{"compound": "Ta6NiPt3", "space_group": "Amm2", "system": "-0.75% biaxial strain in the (100) plane", "method": "PET-OMat-S (machine-learned potential)", "strain energy per atom [meV/atom]": 2.335, "mean in-plane stress σ∥ (positive = tensile) [GPa]": -2.999}
{"compound": "CsLiZnTe₂", "space_group": "P3m1", "method": "SevenNet-l3i5 (machine-learned potential)", "enthalpy of formation [eV per atom]": -0.85}